Simulation summary

formula  symmetry  system  method  remark  result
Mg₄ZrAg₅  #123  (110) surface plane, film thickness 8.9 Å  r2SCAN  -  average distance from each atom to its closest neighbor 2.824 Å; slab thickness d between the centres of the outermost atoms 7.170 Å; shortest nearest-neighbor distance 2.773 Å
Mo₅WGe₆Si₆  #38  -  N12  -  electronic density of states near the Fermi level (within about 0.4 eV) 0.183 states/eV per atom
ThNpO2Se2  Imma  -  PBEsol  -  largest atomic spin magnetic moment 3.163 μB; E_mix (ref. NpOSe and ThOSe, both P4/nmm) 45.96 meV/atom
Ca4Ag2ZnGa  R-3m  (11-20) surface, 5.1 Å film  HSE06  doubtful: it includes the strain energy of another functional's geometry  surface formation energy 0.63 J/m2
Y2LuSc3Pd6  Immm  -  optB88-vdW  doubtful: it includes the strain energy of another functional's geometry  E_mix (ref. YScPd₂ and LuScPd₂, both Fm3̄m) 0.331 meV/atom
CsNaHgF₆  #149  -  PBEsol  -  E_form -1.76 eV/atom
Ti₆CuZn  #123  neutral N in an interstitial position, 32-atom simulation cell, with respect to the elemental phases  PET-OMat-S (machine-learned potential)  -  formation energy E_f -2.44 eV
ScTi₄In₅  #123  (101) surface plane, film thickness 11.9 Å  PBEsol  doubtful  magnetic moment 0.11 μB per atom
ScBiS₂  #15  (010) surface plane, film thickness 5.5 Å  AM05  doubtful: it includes the strain energy of another functional's geometry  surface formation energy 0.61 J/m2
SnGeSe4  P-42c  -  PBEsol  -  single-crystal elastic constant C13 23.95 GPa; single-crystal elastic constant C33 34.78 GPa; single-crystal elastic constant C44 18.47 GPa; isotropic Poisson ratio (VRH) 0.318; speed of sound (longitudinal, polycrystalline) 2.588 km s⁻¹; transverse elastic wave velocity in the polycrystal 1.337 km s⁻¹
HgI₂  -  neutral vacancy on the I sublattice (site 1 of 3) in a sheet, 24-atom simulation cell  LDA  doubtful  WF 4.52 eV
ordered Mg₀.₂₅Zn₀.₇₅WN₂  #12  -  PET-OMAD-S (machine-learned potential)  -  atomic volume 9.8 Å^3/atom